- MnZnMo₂O₈ (P2, No. 3), 1/1 superlattice: DFT (PBEsol) largest spin moment on one atom 3.697 μB
- IrIn₄ (Fmmm, No. 69): DFT (LDA) (remark: doubtful: it includes the strain energy of another functional's geometry) formation energy -0.1 eV/atom